DFT results

Na3LiTc2O6 (space group C2/m) by r2SCAN shifted to the HSE06 gap → photon energy at which the direct absorption coefficient reaches 1 μm⁻¹ 3.60 eV, calculated E_onset − E_g 0.09 eV, photon energy at which the direct absorption coefficient reaches 10 μm⁻¹ 3.66 eV, direct-transition absorption coefficient α(589 nm) 0.00 per μm, ideal solar cell efficiency η (thickness L = 0.5 μm, direct absorption) 0.9 %
CsSbO₃ (space group R3̄) by r2SCAN+rVV10 → electron DOS effective mass 0.45 m_0, effective conduction band density of states (300 K) 7.7e+18 cm^-3, spacing of the two lowest CBs 2.69 eV, effective mass of a hole (m*_h) 7.1 m_0, m*_DOS,h 18 m_0, effective density of states in the valence band at 300 K 2e+21 cm^-3